clean m-ZrO$_2$ (001) surface, etch step CH3F(g) → CH3 (on 1 O) + F (on 2 Zr) (CH3F breaking its C-F bond), periodic slab with a lateral area of 1.07 nm² by r2SCAN+rVV10 (remark: the surface is metastable, as it has a lower form) -> change in the cell's outward dipole (with the products adsorbed, from the surface before the step) 0.15 e Å
(10$\bar{1}$0) face of AlN, otherwise bare, reaction N2H4(g) + H* → N2H3* + H2(g) (exchange with a surface group; the molecule's H atom bonds to the surface group's H atom, and the rest of the molecule stays on the surface) at a surface Al atom, periodic cell with a 1.23 nm² cross section by r2SCAN+rVV10 -> change in the cell's outward dipole (after the step, with any gaseous product gone, from the surface before the step) 0.35 e Å
a-SiO$_2$ (1.4 free OH nm⁻²), etch step (*O)SiF3 + HF(g) + NH3(g) → *OH + NH3(g) + SiF4(g) (HF breaking the last Si-O back bond, with NH3 as the proton's relay; once the site has reacted with 2 HF), Si site with initial Si-F bond lengths of 1.56, 1.57 and 1.58 Å and Si-O of 1.59 Å, cleavage of the 1.59 Å bond, 1.45 nm² surface cell by r2SCAN+rVV10 (remark: one patch of a glass that a learned potential made; one site of one small amorphous model; the saddle covers only a later part of the step; the surface is metastable, as it has a lower form) -> change in the cell's outward dipole (at the transition state, from the surface before the step) 0.26 e Å
amorphous Si$_2$N$_2$O with NH$_2$, OH and NH surface densities of 1.7, 3.4 and 3.4 nm⁻², respectively, etch step (*NH)(*O)Si(OH)2 + H2O(g) → (*NH)Si(OH)3 + *OH (H2O breaking the Si-O back bond, with a neighbouring group of the surface as the proton's relay; once the site has reacted with 1 H2O), Si site with initial Si-O bond lengths of 1.62, 1.63 and 1.66 Å and Si-N of 1.71 Å, cleavage of the 1.66 Å bond, 1.18 nm² surface cell by r2SCAN+rVV10 (remark: its edge-sharing tetrahedra may be unusually reactive; one patch of a glass that a learned potential made; one site of one small amorphous model; the surface is metastable, as it has a lower form) -> change in the cell's outward dipole (with the products adsorbed, from the surface before the step) -0.03 e Å
germanium (100) surface in the 2×1 reconstruction with one hydrogen atom at each end of every dimer, etch step (*Ge)GeI3 → *GeI + GeI2(g) (GeI2 leaving; once the site has reacted with 2 HI), periodic slab with a lateral area of 1.28 nm² by r2SCAN+rVV10 (remark: may include the relief of strain in an etched pit) -> change in the cell's outward dipole (after the step, with any gaseous product gone, from the surface before the step) 0.22 e Å
silicon (100) surface in the 2×1 reconstruction with one chlorine atom at each end of every dimer, etch step (*Si)2(*SiCl)SiCl + ClF3(g) → (*Si)2SiClF + *SiCl(ClF2) (ClF3 breaking the Si-Si dimer bond), periodic slab with a lateral area of 1.18 nm² by r2SCAN+rVV10 -> change in the cell's outward dipole (after the step, with any gaseous product gone, from the surface before the step) -0.52 e Å
β-phase Si$_3$N$_4$(0001) at coverages of 6.0 NH$_2$ nm⁻² and 6.0 NH nm⁻², reaction N-WF3(NH2)2* + NH3 → N-WF2(NH2)3* + HF (co-reactant's ligand exchange; following N-H* + WF6 → N-WF5* + HF and then N-WF5* + NH3 → N-WF4(NH2)* + HF and then N-WF4(NH2)* + NH3 → N-WF3(NH2)2* + HF; the grafted W is bonded to one N of the surface; one surface proton has also moved), periodic cell with a 1.50 nm² cross section by r2SCAN+rVV10 -> change in the cell's outward dipole (after the step, with any gaseous product gone, from the surface before the step) -0.09 e Å
Si0.5Ge0.5(100)-(2×1), with one H on each dimer atom, etch step (*GeH)(*Si)2Si(OH) + H2O(g) + H2O(g) → (*Si)2Si(OH)2 + *GeH2 + H2O(g) (H2O breaking the Si-Ge dimer bond, with a second H2O as the proton's relay), at the Si that starts bonded to O at 1.66, Si at 2.35, Si at 2.36 and Ge at 2.47 Å, whose 2.47 Å bond breaks, 1.22 nm² cell by r2SCAN+rVV10 (remark: one random arrangement of the alloy; the saddle may be that of another motion) -> change in the cell's outward dipole (at the transition state, from the surface before the step) 0.28 e Å, Hirshfeld charge of the reacting Ge atom (at the transition state) -0.09 e, Hirshfeld charge of the reacting Si atom (at the transition state) 0.28 e
bare Cu2O(111), reaction WF6 → WF5* + F* (dissociative adsorption), periodic cell with a 1.24 nm² cross section by r2SCAN+rVV10 (remark: other bonds change too) -> change in the cell's outward dipole (at the transition state, from the surface before the step) -0.53 e Å, change in the cell's outward dipole (with the products adsorbed, from the surface before the step) -0.41 e Å
clean GaP(110), reaction H2Se(g) → SeH* + H* (dissociative adsorption; SeH goes to the Ga atom and H to the P atom) at two bonded surface atoms (bare Ga and bare P), 1.25 nm² cell by r2SCAN+rVV10 -> change in the cell's outward dipole (at the transition state, from the surface before the step) 0.04 e Å, change in the cell's outward dipole (with the products adsorbed, from the surface before the step) -0.13 e Å
fluorinated wurtzite ZnO(10-10), with 11.9 F per nm², etch step *ZnF + *O + HF(g) + HF(g) → *ZnF-F + *O-H + HF(g), where F is shared with Zn and Zn (HF splitting its H-F bond over ZnF and O, with a second HF as the proton's relay), at a site with one Zn that starts bonded to O at 1.88, O at 1.93, O at 1.99 and F at 2.05 Å, 1.34 nm² cell by r2SCAN+rVV10 (remark: the saddle covers only a later part of the step; the saddle may be that of another motion; the surface is metastable, as it has a lower form) -> change in the cell's outward dipole (at the transition state, from the surface before the step) -0.10 e Å
(11$\bar{2}$0) face of GaN, otherwise bare, reaction N2H4(g) + Cl* → N2H3* + HCl(g) (exchange with a surface group; the molecule's H atom bonds to the surface group's Cl atom, and the rest of the molecule stays on the surface) at a surface Ga atom, H adsorbed on a neighboring N atom, simulation cell of 1.14 nm² by r2SCAN+rVV10 -> change in the cell's outward dipole (after the step, with any gaseous product gone, from the surface before the step) 0.75 e Å